## TiTaCN (space group R3m, #160)
GGA-PBE results
calculated Eg: 0.0 eV

## MgZn2Cd3O6 (space group P3m1, #156)
HSE06@PBE results
calculated Eg: 1.6 eV